Simulation summary

Within DFT (LDA), Zr3Ga2 (P4/mbm) (on the lattice of Nb3Ga2) is found to have an electronic density of states near the Fermi level (within about 0.2 eV) of 0.937 states/eV per atom.

tetragonal tantalum digermanide (TaGe2) (I4/mmm) ([100] axis strained uniaxially by +1%) was studied in DFT (PBEsol), where its c lattice constant equals 8.433 Å, its ρ equals 11.31 g/cm^3, its average distance from each atom to its closest neighbor equals 2.755 Å, its shortest Ge–X distance (X in the first shell) equals 2.755 Å, its maximum first-shell Ge–neighbour separation r_max equals 2.834 Å and its mean ε_trans equals -0.270 %. As measured, unstrained TaGe2 (CrSi2 type, P6222) has a density of 11.392 g/cm³ (X-ray density).

rhombohedral Rh3Cu3Al2 (R-3m) was studied in MACE-MPA-0 (machine-learned potential), where its elastic modulus C11 equals 242.0 GPa, its elastic modulus C12 equals 159.2 GPa, its elastic modulus C13 equals 98.46 GPa, its elastic modulus C33 equals 245.0 GPa and its elastic modulus C44 equals 17.22 GPa.

Within DFT (PBEsol), WGeSi (I4mm) (+2.25% biaxial strain in the (100) plane) is found to have a c lattice constant of 8.196 Å, a ρ of 10.77 g/cm^3, an average distance from each atom to its closest neighbor of 2.655 Å, a shortest W–X distance (X in the first shell) of 2.647 Å, a maximum first-shell W–neighbour separation r_max of 2.814 Å and an out-of-plane strain ε_⊥ for the (100) orientation of -1.279 %.

Gd2MnAlO6 (R-3) (at 4 GPa) was studied in DFT (PBE), where its electronic density of states near the Fermi level (within about 0.2 eV) equals 0.370 states/eV per atom, its spin polarization near the Fermi level equals 93.79 % and its max. atomic spin moment m_s equals 6.790 μB.

Within Stillinger-Weber (force field), rhombohedral ordered ZnS0.375Se0.625 (R3m) is found to have a volume of 21.7 A^3/atom.

Within HSEsol, rhombohedral InScZnO4 (R3m) (lattice fixed to that of InGaZnO4) is found to have a theoretical band-gap energy of 3.74 eV.

tetragonal Cu2NiO3 (P42/mmc) was studied in PET-MAD-S 1.6 (machine-learned potential) (remark: without LO-TO splitting), where its ω_max(Γ) equals 635 cm^-1.

BaPCl (Cc) was studied in DFT (r2SCAN), where its length of lattice vector a equals 9.452 Å, its lattice parameter b equals 4.836 Å, its c lattice constant equals 9.279 Å, its ρ equals 3.617 g/cm^3, its average distance from each atom to its closest neighbor equals 2.563 Å and its β (conventional cell) equals 118.1 deg.

Pb2HfNbO6 (P4/mmm) was studied in DFT (r2SCAN), where its density of states at the Fermi energy equals 0.429 states/eV per atom.

TiPdSi2 (Pmc21) (-0.5% biaxial strain in the (100) plane) was studied in RPBE, where its electronic density of states near the Fermi level (within about 0.2 eV) equals 0.430 states/eV per atom.

Fe3Co2Ni (P-3m1) was studied in DFT (PBE), where its length of lattice vector a equals 4.032 Å, its c lattice constant equals 4.944 Å, its ρ equals 8.209 g/cm^3 and its average distance from each atom to its closest neighbor equals 2.462 Å.

Within PW91, trigonal Cs4BiTaBr12 (P-3m1) is found to have a volume of 39.9 A^3/atom.

orthorhombic GaAl2N2As (Imm2) was studied in PET-OMat-S (machine-learned potential), where its G_VRH equals 72.91 GPa, its modulus of elasticity (Hill average) equals 182.8 GPa, its isotropic Poisson ratio (VRH) equals 0.253, its Vickers hardness predicted by an empirical model equals 11.01 GPa, its longitudinal wave velocity of the polycrystalline aggregate equals 7.039 km s⁻¹ and its v_t (polycrystal) equals 4.046 km s⁻¹.

Within DFT (r2SCAN), zinc-blende aluminium arsenide (F-43m) is found to have a m_e* of 0.31 m0. In the lab, it shows an electron mass of 0.34 m_e (300 K, density-of-states, per valley).

Within MACE-MPA-0 (machine-learned potential), tetragonal ScGe2TaO8 (I-4) (remark: without LO-TO splitting) is found to have an ω_max(Γ) of 761 cm^-1.